[rev-vdW-DF2] elementary step CH3NH* + * → CH3N* + H* on Ru(0001) (remark: not checked against measurements): reaction energy (each species adsorbed separately) = -0.87 eV
[r²SCAN+rVV10//rev-vdW-DF2] HCN* → CH* + N* on the Hf/N-terminated HfN(100) surface (remark: not checked against measurements; the program warned about an electronic state): reaction energy (each species adsorbed separately) = 1.72 eV
[RPBE//rev-vdW-DF2] the reaction AlH2(hfac)* → AlH(hfac)* + H* on Al-terminated θ-CuAl2(001), hfac: hexafluoroacetylacetonate (remark: this method puts whole depositions too far uphill): reaction energy (each species adsorbed separately) = -0.12 eV
[RPBE//rev-vdW-DF2] elementary step WO2* + * → WO* + O* on W(110) (remark: this method puts whole depositions too far uphill): reaction energy (each species adsorbed separately) = 0.31 eV
[r²SCAN+rVV10] amorphous SiO2 with 4.1 OH/nm², reaction [C4H10O2Si]H* + RuO4 → [C4H10O2Si]ORuO2(OH)* at a full inhibitor layer of butyltrihydroxysilane (bound by Si(nBu)(OH)3 + H* → SiC4H11O2* + H2O; 2.8 per nm²), less one molecule per cell,, slab cell with a surface area of 1.45 nm² (remark: not checked against measurements; one patch of a glass that a learned potential made; the slab has a lower form): reaction energy (from the separated reactants to the adsorbed products) = -1.53 eV
[r²SCAN+rVV10//rev-vdW-DF2] *CH3CHC → *CH3CC + *H on the Al/Co-terminated CoAl(110) facet (remark: not checked against measurements; the slab's lower magnetic state isn't used): reaction energy (each species adsorbed separately) = -0.23 eV
[optB88-vdW//rev-vdW-DF2] elementary step Co(CH2CHCH2)* + * → Co(CH2CHCH)* + H* on Co(0001) (remark: this method puts whole depositions too far uphill): reaction energy (each species adsorbed separately) = -0.01 eV
[rev-vdW-DF2 on r²SCAN+rVV10 geometries] amorphous SiOCN (hydrogen content 11 at.%, cell composition Si40O40N18C10H14), reaction Si-N + H2 → Si-H + H-N of one molecule with one Si-N bond, at one 1.74 Å bond picked for a low transition state, with the attacked Si bonded to 1 O, 1 N and 2 C, and the leaving N to 1 H and 2 Si at angles of 113° and 121° to the bond (remark: the same calculation in r2SCAN+rVV10 missed its lab check on reaction energies; the glass is a bond-switching model): reaction energy (from the free gas and the empty glass, negative if favourable) = 0.85 eV
[r²SCAN on r²SCAN+rVV10 geometries] amorphous phase of Nb2O5, reaction Nb-O + H2O → Nb-OH + H-O of one molecule with one Nb-O bond, attack on the Nb of an NbO6 unit at one 3.99 Å bond chosen for a low saddle point, leaving O shared by 2 Nb at 55° and 167° to that bond (remark: the same calculation in r2SCAN+rVV10 missed its lab check on reaction energies; a learned potential made the glass; other bonds change too; the search is unsure in glasses with a metal; the molecule splits at another bond first; the attacked bond doesn't fully break; counted from a lower form of the glass): reaction energy (from the free gas and the empty glass, negative if favourable) = -0.80 eV
[optB88-vdW//rev-vdW-DF2] TiSi2(131) surface step CH2NH(ad) → CHNH(ad) + H(ad) (Strukturbericht C54, Si/Ti-terminated, cell edges a < b < c) (remark: not checked against measurements): reaction energy (each species adsorbed separately) = 0.17 eV
[rev-vdW-DF2 on r²SCAN+rVV10 geometries] amorphous hydrogenated silicon nitride (SiN:H) with 20 atomic percent hydrogen (simulation cell Si44N62H26), reaction Si-N + CH3OH → Si-OCH3 + H-N of one molecule with one Si-N bond, mean value for 3 representative bonds (remark: the same calculation in r2SCAN+rVV10 missed its lab check on reaction energies; the glass is a bond-switching model; many such bonds gave no path; at some sites the attacked bond doesn't fully break; at some sites it includes a lasting rearrangement of the glass): reaction energy (from the free gas and the empty glass, negative if favourable) = 2.23 eV
[RPBE//rev-vdW-DF2] surface reaction RhCl(ads) → Rh(ads) + Cl(ads) on Rh(211) (remark: this method puts whole depositions too far uphill): reaction energy (each species adsorbed separately) = -0.10 eV
[rev-vdW-DF2] loss of one F atom from adsorbed SiF4 to the surface, forming SiF3* and F*, on Si-terminated CoSi2(111) (remark: not checked against measurements): reaction energy (each species adsorbed separately) = -0.46 eV
[RPBE//rev-vdW-DF2] scission of surface-bound CH2CC into surface-bound CH2 and C2 on Cu(111) (remark: not checked against measurements): reaction energy (each species adsorbed separately) = 1.53 eV
[r²SCAN+rVV10//rev-vdW-DF2] surface reaction Al(CH3CH(CH2)CH3)(CH3O)(ads) → Al(CH3CH(CH2)CH3)(ads) + CH3O(ads) on the Al termination of Al3Ta(110) (remark: this method puts whole depositions too far uphill): reaction energy (each species adsorbed separately) = 0.69 eV
[r²SCAN+rVV10//rev-vdW-DF2] elementary step CHCHO* + * → C2H2* + O* on Ir(111) (remark: not checked against measurements): reaction energy (each species adsorbed separately) = -0.15 eV
[rev-vdW-DF2//r²SCAN+rVV10] otherwise H-covered 4H-SiC(0001) with bilayer steps, reaction H2(g) + Cl* → H* + HCl(g) (exchange with a surface group; the two bonds swap partners) at a surface C atom at a step's edge, a neighbouring C bears H, 2.62 nm² cell (remark: not checked against measurements; other bonds change too): reaction energy (from the separated reactants to the separated products) = -1.06 eV, reaction energy (from the separated reactants to the adsorbed products, before desorption) = -1.25 eV, desorption energy of the gaseous product = 0.19 eV
[rev-vdW-DF2//r²SCAN+rVV10] amorphous HfO2 with 6.7 OH per nm², reaction Hf(NMe2)4 → HfC8H24N4(H)* (in which the surface's O-H bond parts, with what it took from the surface in brackets; Hf(NMe2)4 = tetrakis(dimethylamido)hafnium) at a full inhibitor layer of trichloro(propyl)silane (bound by Si(nPr)Cl3 + H* → SiC3H7Cl2* + HCl; 2.5 per nm²), less one molecule per cell,, 1.19 nm² cell (remark: not checked against measurements; a product has no bond to the surface, and might desorb; one patch of a glass that a learned potential made): reaction energy (from the separated reactants to the adsorbed products) = -0.90 eV
[RPBE//rev-vdW-DF2] reaction ZrCl4* → ZrCl3* + Cl* on Si-terminated ZrSi2(021) (axes c < a < b) (remark: this method puts whole depositions too far uphill): reaction energy (each species adsorbed separately) = -0.74 eV
[HSE06-D3(BJ)//r²SCAN+rVV10] amorphous MoO3 with 4.1 OH per nm² (a model of molybdenum's native oxide), carrying the product of O-H* + MoO2Cl2 → O-MoO2Cl* + HCl, reaction MoO2Cl* + H2 → (MoO2Cl·H2)* (with its H-H bond parted), slab cell with a surface area of 1.46 nm² (remark: not checked against measurements; one patch of a glass that a learned potential made; the path was followed in a higher electronic state; the precursor's own reaction is doubtful): reaction energy (from the separated reactants to the adsorbed products) = -1.21 eV
[r²SCAN+rVV10//rev-vdW-DF2] *Si3H8 → *SiH3SiH2 + *SiH3 on the Si-terminated (112) facet of tetragonal-phase MoSi2 (remark: not checked against measurements): reaction energy (each species adsorbed separately) = -1.47 eV
[r²SCAN+rVV10//rev-vdW-DF2] formation of adsorbed EtCp and SiCl3 from adsorbed cyclo[C(CH2CH3)(SiCl3)CHCHCHCH] on nickel-terminated delta-Ni2Si(100) (axis convention b < a < c) (remark: not checked against measurements): reaction energy (each species adsorbed separately) = -1.31 eV
[rev-vdW-DF2 on r²SCAN+rVV10 geometries] amorphous Y2Si2O7, reaction Si-O + H2O → Si-OH + H-O of one molecule with one Si-O bond, at one 1.62 Å bond picked as typical, with the attacked Si bonded to 4 O, and the leaving O to 1 Si and 2 Y at angles of 96° and 122° to the bond (remark: the same calculation in r2SCAN+rVV10 missed its lab check on reaction energies; a learned potential made the glass; other bonds change too; the search is unsure in glasses with a metal; the molecule splits at another bond first; the attacked bond doesn't fully break): reaction energy (from the free gas and the empty glass, negative if favourable) = 1.15 eV
[RPBE//rev-vdW-DF2] step in which adsorbed C2H5 and adsorbed O react to give adsorbed CH3CH and adsorbed OH on Mo(321) (remark: not checked against measurements): reaction energy (each species adsorbed separately) = 0.76 eV